Within r2SCAN, monoclinic SrMg2TeO6 (C2/m, no. 12) is found to have a crystal density of 4.25 g/cm³, an energy above the lowest-energy combination of other phases of 62 meV atom⁻¹ and an atomisation energy per atom of 4.83 eV/atom.
Within r2SCAN, LiIO3 (Pna21) is found to have a crystal density of 4.24 g/cm³, an energy above the lowest-energy combination of other phases of -64 meV atom⁻¹ and an atomisation energy per atom of 3.27 eV/atom. When LiIO3 (P63) is measured, the density is 4.487 g/cm³ (298 K).
rhombohedral Bi2Sb2Se3 (R-3m, no. 166) was studied in r2SCAN, where its crystal density equals 6.84 g/cm³, its energy above the lowest-energy combination of other phases equals 6 meV atom⁻¹, its atomisation energy per atom equals 2.76 eV/atom and its D(EF) equals 0.02 per eV per atom.
Within rev-vdW-DF2, YSBr (Pmmn) is found to have a crystal density of 3.79 g/cm³ and an energy above the lowest-energy combination of other phases of 1 meV atom⁻¹. As measured, it has a density of 3.79 g/cm³ (FeOCl type, X-ray density).
Within rev-vdW-DF2, rhombohedral CaPb2As2 (R-3m, no. 166) is found to have a crystal density of 6.97 g/cm³, an energy above the lowest-energy combination of other phases of -63 meV atom⁻¹ and a D(EF) of 0.04 per eV per atom.
Within r2SCAN, cubic LiGeSb (F-43m, no. 216) is found to have a crystal density of 5.36 g/cm³, an energy above the lowest-energy combination of other phases of 267 meV atom⁻¹, an atomisation energy per atom of 2.73 eV/atom and a D(EF) of 0.13 per eV per atom.
Within r2SCAN, GeP (P4/mmm) is found to have a crystal density of 4.80 g/cm³, an atomisation energy per atom of 3.50 eV/atom and a D(EF) of 0.366 per eV per atom. As measured, GeP (tetragonal high-pressure phase (distorted NaCl), quenched, I4mm) has a density of 4.9 g/cm³ (X-ray density).
2H delafossite CuAlO2 was studied in r²SCAN+rVV10, where its crystal density equals 5.18 g/cm³, its energy above the lowest-energy combination of other phases equals -20 meV atom⁻¹ and its atomisation energy per atom equals 5.72 eV/atom. In experiments on CuAlO2 (delafossite, R-3m), the density is 5.06 g/cm³.
Within r²SCAN+rVV10, orthorhombic Tl3OBr (Pmma, no. 51) is found to have a crystal density of 8.87 g/cm³, an energy above the lowest-energy combination of other phases of 17 meV atom⁻¹ and an atomisation energy per atom of 3.05 eV/atom.
tetragonal Ca3Sc4Al5 (P4/mmm, no. 123) was studied in PBEsol, where its crystal density equals 2.64 g/cm³ and its D(EF) equals 0.45 per eV per atom.
Within r²SCAN+rVV10, tetragonal La2Ir2Si2I (I4/mmm, no. 139) is found to have a crystal density of 8.38 g/cm³, an atomisation energy per atom of 6.13 eV/atom and a D(EF) of 0.225 per eV per atom.
Within r2SCAN, hexagonal MoH2 (P6_3mc, no. 186) is found to have a crystal density of 7.82 g/cm³, an energy above the lowest-energy combination of other phases of 61 meV atom⁻¹, an atomisation energy per atom of 3.36 eV/atom and a D(EF) of 0.27 per eV per atom.
Within r2SCAN, NiAs-type NiBi is found to have a crystal density of 11.56 g/cm³, an energy above the lowest-energy combination of other phases of 24 meV atom⁻¹, an atomisation energy per atom of 3.44 eV/atom and a D(EF) of 0.63 per eV per atom.
monoclinic GaICl4 (C2/c, no. 15) was studied in r²SCAN+D4, where its crystal density equals 2.90 g/cm³ and its energy above the lowest-energy combination of other phases equals 24 meV atom⁻¹.
Within r2SCAN, Ti2InN MAX phase is found to have a crystal density of 6.52 g/cm³, an energy above the lowest-energy combination of other phases of -52 meV atom⁻¹, an atomisation energy per atom of 5.35 eV/atom and a D(EF) of 0.56 per eV per atom. Experiment gives it a density of 6.54 g/cm³ (theoretical density from lattice parameters).
Within r²SCAN+rVV10, tetragonal ThZrSb (I4/mmm, no. 139) is found to have a crystal density of 9.18 g/cm³, an energy above the lowest-energy combination of other phases of -47 meV atom⁻¹, an atomisation energy per atom of 5.84 eV/atom and a D(EF) of 0.72 per eV per atom.
orthorhombic CaPtAl (Pnma, no. 62) was studied in r2SCAN, where its crystal density equals 7.29 g/cm³, its energy above the lowest-energy combination of other phases equals -17 meV atom⁻¹, its atomisation energy per atom equals 4.82 eV/atom and its D(EF) equals 0.42 per eV per atom.
Within r²SCAN+rVV10, orthorhombic AgMo3Se3 (Imma, no. 74) is found to have a crystal density of 7.45 g/cm³, an atomisation energy per atom of 4.59 eV/atom and a D(EF) of 0.119 per eV per atom.
Within r2SCAN, tetragonal CsOCN (P4mm, no. 99) is found to have a crystal density of 3.24 g/cm³, an energy above the lowest-energy combination of other phases of 26 meV atom⁻¹ and an atomisation energy per atom of 5.06 eV/atom.
Within r2SCAN, monoclinic NaZrO(PO4) (C2/c, no. 15) is found to have a crystal density of 3.65 g/cm³, an energy above the lowest-energy combination of other phases of 17 meV atom⁻¹ and an atomisation energy per atom of 5.98 eV/atom.
Within r2SCAN, orthorhombic Ca2Au3Bi (Pmm2, no. 25) is found to have a crystal density of 10.05 g/cm³, an energy above the lowest-energy combination of other phases of 58 meV atom⁻¹, an atomisation energy per atom of 3.52 eV/atom and a D(EF) of 0.34 per eV per atom.
Within r2SCAN, tetragonal RuCuBe2 (P4/mmm, no. 123) is found to have a crystal density of 7.52 g/cm³, an energy above the lowest-energy combination of other phases of 23 meV atom⁻¹, an atomisation energy per atom of 4.75 eV/atom and a D(EF) of 0.29 per eV per atom.
tetragonal Cu2BeSiSe4 (I-4, no. 82) was studied in r2SCAN, where its crystal density equals 5.07 g/cm³, its energy above the lowest-energy combination of other phases equals 3 meV atom⁻¹ and its atomisation energy per atom equals 3.81 eV/atom.
Within r2SCAN, cubic ordered Sr0.5Ca0.5 (Pm-3m, no. 221) is found to have a crystal density of 2.13 g/cm³, an energy above the lowest-energy combination of other phases of 33 meV atom⁻¹, an atomisation energy per atom of 1.91 eV/atom and a D(EF) of 1.59 per eV per atom.